Simulation summary

DD-RSH-CAM predicts that ruthenium substituting for silicon in Si2CN4 [Aea2, No. 41] has a nearest-neighbour Ru–N distance, charge state -1 of 1.96 Å, a Ru displacement from the ideal lattice site, charge state -1 of 0.34 Å, a nearest-neighbour Ru–N distance, charge state -2 of 2.08 Å, a Ru displacement from the ideal lattice site, charge state -2 of 0.57 Å, a nearest-neighbour Ru–N distance, charge state -3 of 2.03 Å and a Ru displacement from the ideal lattice site, charge state -3 of 0.86 Å.